First-principles data

gaseous ReCp(CO)2(NH3) was studied in PBE0-D3(BJ), where its dipole moment equals 6.32 D, its HOMO energy equals -5.43 eV, its calculated HOMO-LUMO gap equals 4.40 eV, its zero-point energy equals 371.8 kJ/mol, its standard entropy at 298 K equals 444 J/(mol K) and its harmonic wavenumber of the strongest infrared band equals 1969 cm-1.

W on As's site in As2Se3 (C2/m) (on the 4i site with 6 Se neighbours at a mean 2.68 Å) was studied in HSE06 (remark: spin-orbit coupling matters here, and is left out; less sure for a partly filled d or f shell; this method missed its lab check), where its transition level above valence band (+3/+1) equals 0.35 eV, its transition level below conduction band (+3/+1) equals 0.67 eV, its transition level above valence band (+1/-1) equals 0.80 eV and its transition level below conduction band (+1/-1) equals 0.22 eV.

chlorine interstitial in a-Ga<sub>2</sub>O<sub>3</sub> (charge -1, as a chloride ion, with Cl bonded to Ga at 2.35 Å, Ga at 2.55 Å) was studied in r2SCAN (remark: a learned potential made the glass), where its highest harmonic wavenumber of the defect's atoms, with the host held equals 309 cm-1 and its Bader charge of that Cl equals -0.67 e.

Within optB88-vdW//r2SCAN+rVV10, the reaction O-[C3H9Si]* + SiH2I2 → O-SiH2I* + [C3H9Si]I at a full inhibitor layer of (dimethylamino)trimethylsilane (bound by SiMe3(NMe2) + H* → SiC3H9* + C2H7N; 0.7 per nm²) on methylated amorphous SiO<sub>2</sub> with 2.8 Si-CH<sub>3</sub>/nm² and 1.4 OH/nm² (model of SiOCH) (in-plane cell area 1.45 nm²) (remark: not checked against measurements; one patch of a glass that a learned potential made; the slab may have a lower form) is found to have a transition-state energy (relative to the separated reactants) of 1.58 eV, an activation barrier (from the adsorbed state) of 2.30 eV, a reaction energy (from the separated reactants to the adsorbed products) of -0.50 eV and a reaction energy (from the separated reactants to the separated products) of 0.08 eV.